Computed values

compound, space group, method, net magnetic moment [μB per atom]
HgTiO3, "R3c, no. 161", r2SCAN+rVV10, 0.00
Cs2Ge2Te5, "P2_13, no. 198", r2SCAN+rVV10, 0.00
ScTaCo2Bi2, "I-42d, no. 122", r2SCAN, 0.00
Na2AgAlSb2, "P-4m2, no. 115", PBEsol, 0.00
Y3Pd7Au2, "Cmmm, no. 65", r2SCAN+rVV10, 0.00
Li2NiSnO4, "P2/m, no. 10", r2SCAN, 0.00
Sc4S3Cl2, "R-3m, no. 166", r2SCAN, 0.00
Hf2CN, I41/amd, r2SCAN, 0.00
InMoSe2, "P6_3/mmc, no. 194", PBEsol, 0.00
Be16BC7, "R-3m, no. 166", r2SCAN, 0.00
YBi7Au4O18, "P1, no. 1", r2SCAN, 0.00
Bi2FeNb3O12, "Pc, no. 7", r2SCAN+U, 0.00
Al3Zr10N16, "R-3m, no. 166", r2SCAN, 0.00
Ni3Sb, I4/mmm, r2SCAN, 0.01
LiZr2Ir2CuSn2, R3m, r2SCAN+rVV10, 0.00
IrTeSe, Pnma, r2SCAN, 0.00